DFT results

ZrWNi6 [P-6m2] | DFT (r2SCAN) | shear modulus: 95 GPa | Young's modulus: 250 GPa
cubic barium fluoride (111)/trigonal Ag2BaS2(0001) interface | r²SCAN+rVV10 with HSE06 band edges | valence offset (film less substrate): -3.72 eV | conduction offset (film less substrate): 3.13 eV
monoclinic hafnium oxide (11-1) covered by fcc silver(100) | r²SCAN+rVV10 | shortest distance across: 2.20 Å | interface dipole: 0.373 eV
F-43m AlP(110) on Cc Cu2GeS3(010) | r²SCAN+rVV10 with HSE06 band edges | valence offset (film less substrate): -0.756 eV | conduction offset (film less substrate): 0.279 eV
hexagonal magnesium boron nitride (10-12) covered by fcc copper(110) | r²SCAN+rVV10 | shortest distance across: 1.85 Å | interface dipole: 0.214 eV
rhenium(0001)/strontium hafnate (001) | r²SCAN+rVV10 (remark: this method failed a lab check: a work of adhesion's change between two substrates) | work of separation: 1.67 J/m² | work of adhesion (at most twice the metal's surface energy): 1.67 J/m² | contact angle: 119 degrees
ZnxCd1−xSe (x = 0.625)–magnesium selenide heterointerface, coherently strained to (001)-oriented Zn0.625Cd0.375Se | HSE06 + spin-orbit coupling | electron barrier from the first layer into the second: 0.808 eV | hole barrier from the first layer into the second: 0.876 eV | computed first layer's gap: 1.85 eV | computed second layer's gap: 3.54 eV
rutile iridium oxide (110)/tetragonal magnesium fluoride (110) stack | r²SCAN+rVV10 with HSE06 band edges (remark: this method failed a lab check: a barrier's change between two metals on one substrate) | electron barrier: 4.22 eV | hole barrier: 5.41 eV